{"compound": "C5H13O3P", "space_group": "P21/c", "method": "DFT (LDA)", "electron band mass [mₑ]": 0.67}
{"compound": "C8H4N2S2", "space_group": "P2_1/c, No. 14", "system": "at 4 GPa", "method": "SG4", "remark": "doubtful", "electron band mass [mₑ]": 3.90}
{"compound": "carbon dioxide", "space_group": "Pbcn, No. 60", "method": "r2SCAN+D4", "electron band mass [mₑ]": 0.72}
{"compound": "chalcopyrite silver aluminium diselenide", "space_group": "I-42d, No. 122", "method": "DFT-r2SCAN", "electron band mass [mₑ]": 0.16}
{"compound": "cubic perovskite caesium lead bromide", "system": "-0.5% uniaxial strain along [110]", "method": "DFT (LDA)", "electron band mass [mₑ]": 0.17}
{"compound": "Pb2ZrO2Se2", "space_group": "I4/mmm, No. 139", "system": "+2% uniaxial strain along [110]", "method": "DFT-r2SCAN", "electron band mass [mₑ]": 0.29}
{"compound": "C2H8MgN2O4S2", "space_group": "P2_1/c, No. 14", "system": "at 8 GPa", "method": "rVV10", "electron band mass [mₑ]": 1.14}
{"compound": "Rb2CsRhF6", "space_group": "Fm-3m, No. 225", "method": "DFT-HSE06", "remark": "doubtful", "electron band mass [mₑ]": 1.57}
{"compound": "Li2MgZrSeS3", "space_group": "Pm, No. 6", "method": "HSEsol", "electron band mass [mₑ]": 0.41}
{"compound": "Tl4HClBr2", "space_group": "P2/m, No. 10", "method": "r2SCAN-L", "remark": "doubtful", "electron band mass [mₑ]": 0.31}
{"compound": "SrGeBr6", "space_group": "Fm-3m, No. 225", "method": "r2SCAN-L", "electron band mass [mₑ]": 0.36}
{"compound": "Sc2GaF9", "space_group": "P-3m1, No. 164", "system": "-2.4% uniaxial strain along [0001]", "method": "BEEF-vdW", "remark": "doubtful", "electron band mass [mₑ]": 4.57}
{"compound": "GeBr4", "space_group": "I-42m", "system": "at 4.5 GPa", "method": "r2SCAN+D3(BJ)-ATM", "electron band mass [mₑ]": 0.71}
{"compound": "I2Br", "space_group": "C2, No. 5", "system": "+1% uniaxial strain along [100], other dimensions held", "method": "GLLB-SC", "electron band mass [mₑ]": 0.84}
{"compound": "BiMoN3", "space_group": "Ama2, No. 40", "method": "vdW-DF3-opt2", "electron band mass [mₑ]": 0.41}
{"compound": "C6H8N2O2", "space_group": "P2_1/c, No. 14", "method": "rVV10", "electron band mass [mₑ]": 2.49}
{"compound": "Cu2HgTiS4", "space_group": "I-42m, No. 121", "method": "DFT (LDA)", "remark": "doubtful: the gap is so narrow that the bands may be inverted", "electron band mass [mₑ]": 0.63}
{"compound": "Cs2PtSb2", "space_group": "Cmcm, No. 63", "method": "DFT-PBEsol", "electron band mass [mₑ]": 0.27}
{"compound": "Sn3Br4I2", "space_group": "P-3m1, No. 164", "system": "-2% biaxial strain in the (0001) plane", "method": "rev-vdW-DF2", "electron band mass [mₑ]": 0.45}
{"compound": "C8H6N2S6", "space_group": "P2_1/c, No. 14", "system": "at 0.5 GPa", "method": "HSE06+D3(BJ)", "electron band mass [mₑ]": 0.66}
{"compound": "LaCr2AlO6", "space_group": "R3, No. 146", "method": "HSEsol", "remark": "not the ground state; doubtful", "electron band mass [mₑ]": 1.39}
{"compound": "cubic cadmium monosulfide", "space_group": "F-43m, No. 216", "system": "+1% uniaxial strain along [110]", "method": "optB88-vdW", "electron band mass [mₑ]": 0.10, "measured": "unstrained CdS (phase not stated): electron mass = 0.2 m_e (isotropic)"}
{"compound": "AgCuBi2O2S2", "space_group": "P-4m2, No. 115", "method": "v2-sregTM", "electron band mass [mₑ]": 0.27}
{"compound": "PNO", "space_group": "Cc, No. 9", "method": "AM05", "electron band mass [mₑ]": 0.99}